Relaxed structures from a DFT study of V on Al's site at the threading screw (c-type) dislocation in AlN (P63mc)

They can include metastable forms and reference structures, such as a clean host or a free molecule. Learned potentials proposed many of the starting structures, and made any amorphous part.

The defect in the dipole's cell (Al335N336V, charge +1, net moment 1 μB), relaxed in r2SCAN:
672
Lattice="17.0646 -18.8737 2.4891 20.2065 18.8737 -2.4891 0 0 9.9566" pbc="T T T"
N 26.64 11.687 -1.415
N 15.844 14.306 -1.351
N 17.379 11.663 -1.347
N 20.46 11.687 -1.215
N 23.55 11.694 -1.238
N 18.91 14.394 -1.118
N 22.001 14.403 -1.055
Al 14.229 9.876 -1.038
Al 26.667 9.888 -0.867
Al 15.802 7.215 -0.834
Al 17.353 9.873 -0.777
Al 15.796 12.519 -0.846
N 20.44 17.106 -0.797
Al 18.902 7.184 -0.654
Al 25.114 7.193 -0.739
Al 20.454 9.882 -0.661
Al 23.559 9.888 -0.691
Al 25.115 12.581 -0.675
Al 17.35 4.5 -0.562
Al 22.009 7.187 -0.622
Al 18.9 12.571 -0.638
Al 22.006 12.582 -0.579
Al 20.456 4.494 -0.468
Al 23.571 4.492 -0.516
Al 17.337 15.237 -0.54
Al 20.448 15.27 -0.398
Al 18.906 1.807 -0.234
Al 22.017 1.805 -0.222
N 34.393 1.824 -0.184
N 4.912 4.507 -0.107
Al 1.804 0.885 0.095
Al 4.897 0.884 0.091
N 31.231 1.862 0.087
N 7.979 4.612 0.092
Al 14.12 -0.92 0.197
Al 7.938 0.927 0.247
Al 35.977 0.878 0.169
N 9.334 2.072 0.169
Al 26.559 -0.933 0.293
Al 32.797 0.923 0.305
N 32.845 4.529 0.253
N 9.598 7.202 0.394
Al 15.769 -3.575 0.495
Al 25.072 -3.603 0.518
Al 6.454 3.595 0.48
N 11.154 9.884 0.531
N 11.064 -4.494 0.603
N 29.772 -4.523 0.636
N 11.16 4.499 0.582
Al 29.672 -1.541 0.705
Al 11.065 1.499 0.67
N 29.721 4.506 0.717
N 12.711 7.199 0.75
Al 12.665 -3.521 0.826
Al 7.979 6.346 0.803
Al 26.593 -6.36 0.88
Al 28.059 -3.796 0.927
Al 31.324 3.549 0.944
Al 9.448 3.769 0.877
N 28.19 7.195 0.896
N 14.258 9.894 0.864
N 12.875 1.958 1.035
N 26.632 9.88 1.032
N 15.801 12.596 1.048
N 7.973 -4.481 1.057
N 31.468 -2.015 1.055
N 14.284 4.55 1.089
N 26.631 4.481 1.143
N 15.819 7.206 1.067
N 17.361 9.896 1.121
Al 11.13 -6.275 1.184
Al 29.73 -6.321 1.247
N 9.556 -1.732 1.221
Al 11.119 6.299 1.159
N 18.904 7.18 1.247
N 25.087 7.185 1.157
N 20.451 9.892 1.24
N 23.541 9.895 1.21
N 25.086 12.598 1.227
Al 9.571 -8.978 1.33
N 4.895 -4.473 1.345
N 28.212 1.725 1.298
N 17.35 4.47 1.338
Al 29.782 6.295 1.303
N 21.998 7.181 1.28
Al 12.672 8.99 1.306
N 18.903 12.602 1.262
N 21.993 12.603 1.321
N 20.448 4.47 1.433
N 23.549 4.473 1.387
N 17.342 15.294 1.351
Al 9.561 -3.612 1.512
N 6.422 -1.772 1.527
Al 28.221 8.989 1.477
Al 14.218 11.68 1.455
N 20.436 15.304 1.501
Al 8.013 -6.293 1.555
Al 31.307 -3.734 1.581
N 34.401 -1.776 1.614
N 15.773 1.746 1.575
N 25.074 1.771 1.576
Al 28.218 3.616 1.599
Al 12.706 3.678 1.553
Al 14.238 6.339 1.566
Al 15.787 9 1.609
N 3.341 -1.768 1.668
N 18.885 1.766 1.667
N 21.991 1.768 1.68
Al 26.664 6.299 1.65
Al 25.105 8.984 1.722
Al 17.335 11.683 1.732
Al 26.649 11.656 1.668
Al 15.744 14.382 1.709
Al 17.336 6.292 1.806
Al 18.894 8.984 1.791
Al 22.001 8.986 1.832
Al 23.551 11.684 1.84
Al 6.464 -3.606 1.915
Al 15.775 3.604 1.909
Al 20.447 6.289 1.909
Al 23.555 6.292 1.865
Al 20.445 11.681 1.863
N 17.306 -0.931 1.99
N 20.429 -0.925 1.981
N 23.533 -0.932 2.017
N 1.791 0.925 1.996
N 4.895 0.931 1.996
Al 25.11 3.607 1.972
Al 18.879 14.37 1.963
Al 21.994 14.378 2.022
Al 3.353 -3.6 2.073
Al 32.729 -1.059 2.125
N 14.096 -0.977 2.117
N 7.943 0.942 2.112
N 35.948 0.922 2.06
Al 18.887 3.598 2.071
Al 21.998 3.598 2.091
Al 7.879 -0.884 2.221
N 26.57 -0.942 2.158
Al 10.668 -0.714 2.202
Al 14.14 0.946 2.184
N 18.867 -14.373 2.34
N 18.874 -3.61 2.259
N 21.987 -3.613 2.276
Al 4.888 -0.91 2.336
Al 29.344 0.709 2.257
Al 17.319 0.909 2.333
Al 26.526 0.885 2.277
N 32.762 0.876 2.26
Al 20.422 17.067 2.27
N 20.431 -6.293 2.439
N 15.754 -3.616 2.391
N 25.095 -3.623 2.424
Al 1.793 -0.91 2.377
Al 35.945 -0.921 2.372
Al 20.433 0.909 2.368
Al 23.527 0.908 2.361
N 10.975 1.002 2.433
N 6.47 3.622 2.385
N 15.751 -14.363 2.451
N 17.318 -11.68 2.525
N 20.426 -11.677 2.487
N 18.876 -8.985 2.523
N 17.32 -6.295 2.495
N 23.544 -6.305 2.532
N 29.587 -1.032 2.465
N 23.522 -11.649 2.602
N 15.769 -8.993 2.641
N 21.981 -8.978 2.552
N 14.205 -11.663 2.711
N 25.099 -9 2.728
N 14.208 -6.333 2.696
N 12.636 -3.677 2.731
Al 15.743 -1.765 2.728
Al 18.871 -1.78 2.664
Al 21.977 -1.784 2.682
Al 3.351 1.783 2.678
N 9.552 3.697 2.737
N 8.024 6.326 2.703
N 26.642 -6.333 2.78
N 28.161 -3.708 2.786
Al 25.053 -1.791 2.808
Al 34.39 1.749 2.806
Al 6.433 1.786 2.774
N 31.3 3.656 2.847
Al 17.324 -15.289 2.893
Al 20.423 -15.294 2.86
N 12.643 -8.983 2.897
Al 20.428 -4.477 2.913
Al 18.879 -12.591 3.041
N 11.08 -11.669 3.017
Al 17.329 -4.474 2.968
Al 23.525 -4.488 2.996
Al 9.491 1.852 3.043
Al 4.908 4.486 2.968
Al 14.223 -15.273 3.086
Al 21.971 -12.587 3.08
Al 20.428 -9.884 3.109
Al 18.882 -7.179 3.073
Al 21.974 -7.178 3.096
N 11.082 -6.295 3.086
N 29.771 -6.289 3.149
Al 28.081 -1.868 3.06
N 11.16 6.277 3.06
Al 15.78 -12.579 3.153
Al 17.336 -9.888 3.152
Al 23.513 -9.873 3.22
N 9.533 -8.983 3.228
Al 15.792 -7.195 3.199
Al 14.242 -4.531 3.179
Al 7.977 4.523 3.224
N 29.742 6.302 3.204
N 12.711 8.972 3.206
Al 14.233 -9.875 3.338
Al 25.064 -7.206 3.273
Al 26.587 -4.533 3.28
Al 12.725 -1.953 3.315
Al 32.896 4.539 3.286
Al 12.677 -12.564 3.406
N 9.418 -3.72 3.381
Al 31.391 1.926 3.427
N 12.674 3.524 3.45
N 28.192 8.993 3.376
N 14.264 11.677 3.351
Al 26.631 -9.884 3.466
Al 12.679 -7.19 3.484
N 7.952 -6.325 3.455
N 31.267 -3.559 3.474
N 28.098 3.698 3.473
N 14.253 6.272 3.46
Al 9.566 7.191 3.465
N 15.81 8.977 3.506
Al 11.123 -9.882 3.637
Al 28.179 -7.199 3.571
N 26.618 6.322 3.551
N 25.082 8.993 3.622
Al 11.125 9.886 3.612
N 17.363 11.685 3.627
N 26.632 11.674 3.569
N 15.827 14.4 3.59
Al 11.098 -4.505 3.668
Al 29.674 -4.513 3.745
Al 11.076 4.495 3.679
N 17.352 6.267 3.704
N 18.906 8.976 3.69
N 21.998 8.983 3.733
N 23.545 11.7 3.741
Al 9.565 -7.199 3.843
N 6.42 -3.574 3.825
N 10.959 -1.372 3.798
N 15.791 3.562 3.799
Al 29.756 4.517 3.774
N 20.449 6.271 3.809
N 23.541 6.275 3.766
Al 12.665 7.187 3.839
N 20.452 11.693 3.764
N 29.644 1.284 3.901
N 25.085 3.57 3.881
Al 14.227 9.881 3.943
N 18.898 14.407 3.865
N 22 14.408 3.923
N 3.329 -3.57 3.973
N 32.599 -1.17 4.04
N 18.892 3.571 3.969
N 21.991 3.57 3.99
Al 28.217 7.209 3.964
N 7.894 -0.867 4.069
N 14.132 0.866 4.098
N 26.563 0.858 4.128
Al 14.202 4.485 4.143
Al 15.779 7.188 4.144
Al 26.66 9.881 4.114
Al 15.785 12.578 4.108
Al 7.962 -4.589 4.173
Al 9.281 -2.05 4.205
V 30.929 -1.663 4.186
N 4.867 -0.877 4.236
N 17.316 0.876 4.226
Al 25.094 7.216 4.24
Al 17.339 9.881 4.195
N 20.448 17.113 4.172
N 1.771 -0.878 4.276
N 35.905 -0.875 4.267
N 20.435 0.879 4.266
N 23.53 0.873 4.261
Al 12.468 1.765 4.253
Al 27.951 2.026 4.279
Al 26.621 4.582 4.25
Al 18.888 7.185 4.322
Al 20.445 9.885 4.317
Al 23.551 9.896 4.288
Al 18.892 12.579 4.341
Al 25.113 12.585 4.303
Al 4.894 -4.5 4.423
Al 17.319 4.491 4.413
Al 21.997 7.192 4.357
Al 22.002 12.586 4.399
Al 17.332 15.271 4.441
Al 20.438 4.494 4.509
Al 23.545 4.499 4.464
N 15.81 -1.821 4.623
N 18.902 -1.809 4.563
N 22.021 -1.81 4.583
Al 34.345 -1.846 4.637
N 3.37 1.809 4.579
Al 15.714 1.802 4.595
Al 20.45 15.276 4.578
Al 6.423 -1.807 4.663
N 25.17 -1.812 4.711
N 6.51 1.808 4.675
Al 18.868 1.805 4.737
Al 25.075 1.803 4.707
N 34.455 1.861 4.716
N 17.312 -15.263 4.792
N 20.423 -15.262 4.76
N 20.448 -4.496 4.813
Al 3.334 -1.807 4.751
Al 21.984 1.805 4.762
N 18.876 -12.576 4.94
N 17.336 -4.502 4.868
N 23.573 -4.501 4.9
N 28.385 -1.853 4.927
N 9.691 1.855 4.9
N 4.937 4.498 4.871
N 14.194 -15.269 4.977
N 21.985 -12.57 4.981
N 20.436 -9.881 5.01
N 18.887 -7.19 4.973
N 21.998 -7.186 4.997
N 15.761 -12.571 5.051
N 17.33 -9.891 5.051
N 23.543 -9.875 5.119
N 15.789 -7.22 5.098
N 14.267 -4.608 5.075
N 12.912 -2.068 5.148
Al 17.354 -0.882 5.062
Al 20.453 -0.884 5.058
Al 23.573 -0.884 5.102
Al 1.817 0.884 5.073
Al 4.93 0.881 5.079
Al 35.995 0.883 5.126
N 8.056 4.513 5.114
Al 17.314 -17.091 5.194
N 14.211 -9.871 5.237
N 25.112 -7.203 5.17
N 26.695 -4.514 5.171
Al 14.309 -0.924 5.224
Al 26.78 -0.926 5.216
Al 8.123 0.922 5.177
N 32.914 4.632 5.19
N 12.654 -12.538 5.298
Al 18.894 -3.576 5.339
N 31.512 2.14 5.271
Al 18.878 -14.391 5.418
N 26.67 -9.889 5.365
N 12.649 -7.198 5.387
Al 21.999 -3.58 5.354
N 9.611 7.19 5.363
Al 15.779 -14.388 5.518
N 11.092 -9.881 5.538
N 28.239 -7.201 5.468
Al 20.438 -6.274 5.518
Al 15.795 -3.591 5.457
Al 25.106 -3.585 5.516
Al 32.991 1.262 5.547
Al 6.478 3.579 5.473
N 11.157 9.875 5.511
Al 17.338 -11.688 5.601
Al 20.429 -11.684 5.565
Al 18.887 -8.98 5.6
Al 21.979 -8.975 5.632
Al 17.344 -6.28 5.569
Al 23.54 -6.281 5.614
N 11.086 -4.495 5.568
N 29.815 -4.494 5.64
Al 11.181 -1.496 5.649
N 11.179 4.496 5.573
Al 23.515 -11.671 5.69
Al 15.799 -8.993 5.72
N 9.536 -7.194 5.744
N 29.722 4.527 5.68
N 12.707 7.185 5.736
Al 14.24 -11.663 5.783
Al 25.082 -8.99 5.807
Al 14.269 -6.34 5.789
Al 29.817 1.522 5.775
Al 9.58 3.525 5.798
Al 8.019 6.291 5.774
N 14.262 9.875 5.841
Al 26.642 -6.298 5.853
Al 12.799 -3.764 5.86
Al 28.213 -3.535 5.86
N 28.183 7.218 5.865
Al 12.68 -8.984 5.975
N 9.368 -1.955 6.017
Al 31.426 3.838 5.997
N 14.271 4.481 6.026
N 15.813 7.183 6.039
N 26.641 9.906 6.013
N 15.844 12.539 6.008
Al 11.127 -11.669 6.101
Al 11.128 -6.293 6.149
N 7.96 -4.546 6.077
N 28.02 1.965 6.095
Al 11.116 6.279 6.149
N 25.08 7.211 6.14
N 17.37 9.871 6.094
Al 29.741 -6.285 6.242
N 12.685 1.734 6.192
N 26.611 4.554 6.156
N 18.907 7.173 6.223
N 20.455 9.89 6.218
N 23.543 9.905 6.188
N 18.914 12.594 6.242
N 25.099 12.611 6.202
Al 9.573 -8.983 6.305
N 4.893 -4.467 6.323
N 31.365 -1.66 6.294
N 17.35 4.472 6.316
Al 29.771 6.329 6.274
N 21.999 7.182 6.258
Al 12.675 8.978 6.283
N 22.003 12.605 6.299
N 17.378 15.3 6.346
N 20.452 4.469 6.411
N 23.549 4.471 6.365
Al 14.237 11.659 6.42
Al 9.54 -3.673 6.538
Al 31.316 -3.577 6.518
N 34.418 -1.744 6.534
N 15.822 1.773 6.499
Al 12.683 3.615 6.482
Al 14.232 6.294 6.52
Al 28.225 9.009 6.456
N 20.464 15.305 6.476
Al 8.008 -6.335 6.557
N 6.469 -1.744 6.559
N 25.12 1.745 6.604
N 18.903 1.768 6.639
Al 28.181 3.69 6.63
Al 15.789 8.98 6.581
Al 26.673 11.693 6.646
N 3.354 -1.764 6.652
N 22.01 1.765 6.663
Al 26.656 6.346 6.65
Al 25.108 9.006 6.704
Al 17.36 11.647 6.709
Al 15.841 14.273 6.702
Al 17.339 6.29 6.783
Al 23.558 6.294 6.842
Al 18.901 8.974 6.768
Al 22.006 8.987 6.81
Al 20.457 11.678 6.841
Al 23.563 11.692 6.818
Al 6.469 -3.601 6.894
Al 15.781 3.607 6.886
Al 20.45 6.287 6.887
Al 18.912 14.365 6.939
N 17.352 -0.93 6.967
N 20.459 -0.925 6.959
N 23.584 -0.934 6.996
N 1.815 0.927 6.974
N 4.937 0.932 6.974
N 35.977 0.944 7.03
Al 18.893 3.599 7.046
Al 25.115 3.605 6.951
Al 22.016 14.378 7
N 17.318 -17.061 7.094
Al 3.357 -3.597 7.055
N 26.801 -0.985 7.135
N 14.303 -0.94 7.089
N 8.146 0.977 7.097
Al 22.004 3.596 7.071
N 18.891 -3.609 7.239
Al 8.105 -0.943 7.167
Al 11.577 0.718 7.178
Al 14.367 0.887 7.196
Al 26.736 0.936 7.22
N 18.883 -14.373 7.318
N 22.006 -3.614 7.253
Al 4.925 -0.908 7.318
Al 32.984 -0.852 7.271
Al 30.207 -0.678 7.265
Al 17.358 0.911 7.307
Al 20.452 0.908 7.346
Al 23.564 0.906 7.344
N 32.948 1.011 7.303
Al 20.474 17.064 7.258
N 15.788 -14.34 7.419
N 20.441 -6.295 7.417
N 15.778 -3.618 7.362
N 25.123 -3.623 7.409
N 11.271 -0.998 7.411
Al 1.81 -0.908 7.355
Al 35.985 -0.901 7.353
N 6.491 3.617 7.369
N 17.334 -11.671 7.501
N 20.439 -11.681 7.466
N 18.885 -8.984 7.501
N 21.992 -8.986 7.531
N 17.331 -6.296 7.47
N 23.554 -6.303 7.513
N 29.916 1.039 7.546
N 23.547 -11.679 7.585
N 15.779 -8.982 7.62
Al 18.9 -1.78 7.646
N 14.231 -11.63 7.683
N 25.105 -9.007 7.704
N 14.225 -6.319 7.689
N 26.66 -6.346 7.742
N 12.695 -3.692 7.719
Al 15.815 -1.782 7.749
Al 22.007 -1.784 7.656
Al 25.134 -1.776 7.742
Al 3.377 1.783 7.653
Al 6.503 1.768 7.709
N 9.608 3.678 7.704
N 8.036 6.333 7.665
Al 20.439 -15.295 7.837
N 28.231 -3.691 7.76
Al 17.343 -15.286 7.87
N 12.648 -8.973 7.875
Al 17.344 -4.479 7.943
Al 20.441 -4.478 7.891
Al 34.505 1.831 7.893
N 31.34 3.725 7.852
Al 14.271 -15.198 8.05
Al 18.889 -12.59 8.019
N 11.089 -11.653 8.004
Al 23.541 -4.483 7.978
Al 12.755 -1.847 8.022
Al 4.92 4.478 7.95
Al 15.799 -12.558 8.127
Al 21.983 -12.596 8.062
Al 17.345 -9.882 8.131
Al 20.435 -9.887 8.088
Al 18.89 -7.179 8.051
Al 21.983 -7.182 8.074
N 11.087 -6.27 8.05
N 29.781 -6.314 8.14
N 11.163 6.295 8.051
Al 23.526 -9.891 8.196
N 9.537 -8.962 8.206
Al 15.804 -7.188 8.186
Al 25.075 -7.21 8.241
Al 14.272 -4.515 8.206
Al 26.623 -4.548 8.21
Al 31.377 1.896 8.196
Al 8.004 4.534 8.152
N 29.738 6.296 8.173
N 12.712 8.979 8.183
Al 14.245 -9.853 8.318
Al 28.139 -1.971 8.341
Al 9.52 1.956 8.292
Al 32.926 4.551 8.324
N 14.265 11.665 8.322
Al 12.716 -12.498 8.391
Al 26.634 -9.897 8.441
N 31.444 -3.731 8.393
N 9.572 -3.519 8.435
N 12.826 3.721 8.352
N 14.293 6.325 8.421
Al 9.567 7.191 8.449
N 28.194 8.988 8.356
Al 12.683 -7.178 8.458
N 7.994 -6.266 8.452
N 28.222 3.534 8.529
N 26.65 6.278 8.546
N 15.822 8.989 8.482
Al 11.125 -9.863 8.618
Al 28.185 -7.208 8.551
Al 11.147 4.507 8.638
N 25.095 8.983 8.602
Al 11.119 9.872 8.589
Al 11.172 -4.488 8.665
Al 29.77 -4.526 8.69
N 17.366 6.275 8.686
N 23.553 6.268 8.742
N 18.917 8.97 8.67
N 22.005 8.979 8.71
Al 9.582 -7.178 8.834
N 6.454 -3.558 8.785
N 29.897 -1.386 8.826
N 11.284 1.374 8.774
N 15.823 3.575 8.796
N 25.109 3.562 8.843
Al 29.808 4.521 8.782
N 20.46 6.269 8.787
Al 12.68 7.198 8.806
N 18.914 3.571 8.946
N 3.354 -3.569 8.953
N 14.347 0.869 9.043
N 22.01 3.57 8.97
Al 28.227 7.202 8.955
Al 8.045 -4.48 9.131
N 8.114 -0.863 9.082
N 32.971 -0.873 9.125
N 26.749 0.856 9.136
Al 14.283 4.59 9.142
Al 31.58 -2.07 9.205
Al 9.782 -1.761 9.238
N 4.929 -0.874 9.211
N 17.372 0.877 9.207
N 20.462 0.879 9.245
N 23.576 0.873 9.238
Al 12.962 2.054 9.179
Al 26.685 4.494 9.215
N 1.812 -0.878 9.254
N 35.995 -0.872 9.251
Al 28.385 1.772 9.307
Al 4.928 -4.489 9.399
N 18.871 -1.807 9.546
Al 6.533 -1.799 9.579
N 21.985 -1.813 9.555
N 25.071 -1.829 9.637
N 3.347 1.812 9.552
N 6.436 1.824 9.605
Al 15.819 1.808 9.636
Al 25.164 1.801 9.628
N 20.436 -15.262 9.737
Al 3.38 -1.805 9.723
N 15.731 -1.806 9.65
Al 34.456 -1.823 9.675
N 17.324 -15.255 9.771
N 17.309 -4.494 9.846
N 20.43 -4.496 9.791
N 14.226 -15.227 9.949
N 18.879 -12.572 9.919
N 23.54 -4.511 9.877
N 12.546 -1.852 9.88
N 15.77 -12.554 10.028
N 21.988 -12.577 9.961
N 17.324 -9.877 10.031
N 20.431 -9.882 9.988
N 18.875 -7.186 9.952
N 21.984 -7.191 9.974
Al 20.429 -0.884 10.036
N 23.534 -9.886 10.093
N 15.765 -7.189 10.083
N 25.081 -7.238 10.141
N 26.597 -4.629 10.104
N 14.188 -4.509 10.097
Al 17.315 -0.879 10.051
Al 23.523 -0.886 10.067
Al 17.342 -17.084 10.174
N 14.209 -9.861 10.217
N 27.947 -2.092 10.177
N 12.668 -12.531 10.289
N 26.663 -9.895 10.343
Al 18.876 -3.575 10.316
Al 21.978 -3.58 10.332
Al 18.889 -14.388 10.397
N 12.634 -7.187 10.356
Al 15.801 -14.362 10.508
Al 20.432 -11.685 10.544
N 11.09 -9.876 10.516
N 28.216 -7.218 10.454
Al 20.428 -6.274 10.495
Al 17.342 -11.676 10.582
Al 18.884 -8.976 10.58
Al 21.974 -8.978 10.608
Al 17.331 -6.271 10.552
Al 23.524 -6.291 10.587
Al 23.518 -11.677 10.659
Al 15.79 -8.973 10.701
N 9.538 -7.185 10.731
Al 14.247 -11.652 10.772
Al 25.068 -9.009 10.784
Al 14.228 -6.285 10.761
Al 12.677 -8.972 10.954
Al 11.126 -11.665 11.076
N 17.301 -17.06 12.075
